First-principles data

SrPd2Ag3 (P6/mmm)
functional: r2SCAN meta-GGA
calculated band gap: 0.00 eV

Hg3Sb2F12 (C2)
functional: r²SCAN+D4
energy of formation: -2.09 eV/atom

Ca2MgAl3 (R-3m)
functional: DFT (PBEsol)
energy of formation: -0.26 eV/atom

Si2O3F2 (Fdd2)
functional: r²SCAN+rVV10
energy of formation: -3.17 eV/atom